Simulation summary

Within PET-OMat-S (machine-learned potential), the Rh-Pt compound Rh4Pt (I4/m, tetragonal) (remark: without LO-TO splitting) is found to have a highest phonon wavenumber at q = 0 (without LO–TO splitting) of 195 1/cm.
Within rVV10, a (100) surface slab of Pt-Pd-Zn compound PtPdZn4 (~8 Å thick, indexed on the ordered crystal's axes) is found to have an electron work function of 4.1 eV.
Pb4STeSe2 (P21/m, monoclinic) was studied in GFN1-xTB (tight binding), where its volume per atom equals 26 Å3/atom.
Within HSE06 hybrid DFT, the (11-20) surface of Ti-Ta-Nb compound TiTa6Nb2 (P-3m1, trigonal) (t_film = 9.2 Å) (remark: doubtful: it includes the strain energy of another functional's geometry) is found to have a surface energy per unit area of 2.4 J m-2.
Within rev-vdW-DF2, cadmium mercury oxide (CdHg5O6) (P-1, triclinic) is found to have a volume per atom of 16 Å3/atom.
Within DFT (PBEsol), sodium calcium tantalum nitride (NaCa3Ta4N8) (R-3m, rhombohedral) is found to have a calculated bandgap energy of 0.0 eV.
Vanadium incorporated on the molybdenum sublattice in titanium molybdenum aluminum carbide (TiMo2AlC2) (P63/mmc, hexagonal) (25% V substitution) was studied in rSCAN, where its DOS within ~0.4 eV of EF equals 0.426 states/eV per atom.
Ca2Zn3 (P4/mbm) was studied in OFR2 (remark: doubtful: it includes the strain energy of another functional's geometry), where its formation energy per atom equals -0.2 eV atom⁻¹.
Hf substituting for Ga (site 1 of 2) in GaSe (P-6m2) (1 in 16) was studied in DFT (PBEsol) (remark: doubtful), where its total magnetic moment per cell equals 0.000 μ_B and its maximum site-projected spin moment equals 0.000 μ_B.
Within DFT (PBEsol), the Sc-Mn-Rh compound ScMnRh2 (Fm-3m, cubic) is found to have a minimum optical phonon frequency ω_min at the Γ point (imaginary modes negative) of 162.3 1/cm.
Within r2SCAN meta-GGA, the Mg-Cu-Zn compound MgCu2Zn4 (I4/mmm, tetragonal) is found to have a unit-cell edge length a of 6.362 Å and a c-axis lattice parameter of 4.910 Å.
Within HSE06 hybrid DFT, In substituting for Pb (site 2 of 3) in Pb4Se3Te (Imm2) (1 in 16) (remark: doubtful: it includes the strain energy of another functional's geometry) is found to have a ΔE_sub of 0.5 eV.
the Ca-Ag-Al compound Ca2AgAl7 (P-4m2, tetragonal) was studied in SOGGA, where its DOS within ~0.4 eV of EF equals 0.274 states/eV per atom.
The (0 0 1) surface of sodium uranium oxide (Na4UO5) (I4/m, tetragonal) (t_film = 9.2 Å) was studied in vdW-DF-cx, where its ionisation energy equals 4.1 eV.
A two-dimensional (2D) nanosheet of 1T-palladium diselenide (1L nanosheet) was studied in HSE06+D3(BJ), where its ionisation energy equals 5.8 eV.
TiCuGeSi(1 0 0) surface (P4/nmm, tetragonal) (t_film = 3.6 Å) was studied in r2SCAN+rVV10, where its DOS within ~0.2 eV of EF equals 0.435 states/eV per atom.
Within DFT (PBEsol), Ir_Ga in V2GaC MAX phase (substituted fraction x = 1/8) is found to have a DOS within ~0.4 eV of EF of 0.551 states/eV per atom.
Within DFT (PBEsol), the (0 1 0) surface of Pt-Ag compound PtAg3 (C2/m, monoclinic) (t_film = 5.7 Å) is found to have an electron work function of 4.6 eV.
Within r2SCAN meta-GGA, V_In^{×} (12-fold site) in Y-Pd-In compound Y3PdIn5 (P31m, trigonal) (27-atom supercell, referenced to the pure elements) is found to have an energy of formation of 1.7 eV.
A (10-10) surface slab of tantalum chromium aluminum carbide (TaCrAlC) (ca. 8 Å thick, in the ordered crystal's own setting, outermost Al sites occupied by Si) was studied in DFT (PBEsol) (remark: doubtful), where its DOS within ~0.2 eV of EF equals 0.739 states/eV per atom and its maximum site-projected spin moment equals 1.967 μ_B.
The (110) surface of La4SbSe2S (Imma) (6.1 Å film) was studied in PET-OMat-S (machine-learned potential), where its surface energy per unit area equals 0.4 J m-2.
W_Sb in Ca2BiSbO6 (R-3, rhombohedral) (substituted fraction x = 1/4) was studied in vdW-DF-cx (remark: doubtful: it includes the strain energy of another functional's geometry), where its ΔE_sub equals -2.8 eV.
Within r2SCAN meta-GGA, the Pd-Au-Cu compound Pd5AuCu2 (I4/mmm, tetragonal) is found to have a DOS within ~0.4 eV of EF of 0.830 states/eV per atom.
Within r2SCAN meta-GGA, tantalum aluminum silicide (Ta4AlSi) (I422, tetragonal) is found to have a DOS within ~0.4 eV of EF of 0.563 states/eV per atom.
aluminum tin sulfide (AlSnS2) (I4/mcm, tetragonal) was studied in DFT (PBEsol), where its DOS within ~0.2 eV of EF equals 0.334 states/eV per atom.
RhPd (P-3m1) was studied in HSE06 hybrid DFT, where its DOS within ~0.2 eV of EF equals 1.078 states/eV per atom and its mean Fermi velocity ⟨vF⟩ equals 3.924 10⁵ m/s.
Nb4InC2Bi(11-20) surface (P-6m2, hexagonal) (t_film = 8.1 Å) was studied in BEEF-vdW, where its DOS within ~0.2 eV of EF equals 0.661 states/eV per atom.
The (110) surface of CuAl4 (I4/mmm) (6.0 Å film) was studied in DFT-LDA, where its surface energy per unit area equals 1.2 J m-2.
Within r2SCAN+D3(BJ), Sc_Hf (next to 3 Se and 3 Te) in Hf3TiSe4Te4 (P3m1, trigonal) (substituted fraction x = 1/9) is found to have a DOS within ~0.4 eV of EF of 0.262 states/eV per atom.
Within MS-PBEl, the (11-20) surface of Ag-Ga-Al compound Ag2GaAl4 (R-3m, rhombohedral) (t_film = 7.5 Å) is found to have an electron work function of 4.2 eV.
The (1 0 1) surface of calcium iron silicide (CaFe2Si2) (I4/mmm, tetragonal) (t_film = 3.6 Å) was studied in r2SCAN meta-GGA, where its mean NN distance equals 2.410 Å, its z_max − z_min of the slab's atomic positions equals 2.984 Å and its separation of the closest pair of atoms equals 2.261 Å.
Within mBEEF, Mn_Ga in IGZO (InGaZnO4) (R3m, rhombohedral) (substituted fraction x = 1/4) is found to have a total magnetic moment per cell of 4 μ_B and a maximum site-projected spin moment of 3.683 μ_B.